At the HISS level, the (100) surface of Ag4Zn3 (space group I4/mmm) (4.6 Å film) (remark: doubtful) shows a density of states N(E) averaged over approximately E$_F$ ± 0.2 eV of 0.352 states/eV per atom. According to DFT (PBEsol), N substituting for O (site 3 of 3) in Lu2Ge2O7 (space group C2/m) (1 in 21) has a ΔE$_{sub}$ of 5.0 eV. At the DFT-LDA level, the (010) facet of NiCoB (space group Fdd2) (6.9 Å thick layer) shows a work function φ of 5.6 eV. At the vdW-DF-cx level, Cu$_3$SrO$_4$ (space group Pm$\bar{3}$n) shows a density of states N(E) averaged over approximately E$_F$ ± 0.4 eV of 0.421 states/eV per atom.